Calculated properties

According to PBEsol, cubic Ge2Pt (space group #225) (cell parameters taken from PtSn2) has an electronic DOS in a window of about ±0.2 eV centered on the Fermi energy of 0.535 states/eV per atom, an isotropically averaged Drude plasma energy of 5.972 eV and a ρ × λ (directional average) of 11.23 10⁻¹⁶ Ω m².

According to AM05, Hf2Pt3 (space group I4/mmm) has an electronic DOS in a window of about ±0.2 eV centered on the Fermi energy of 0.424 states/eV per atom.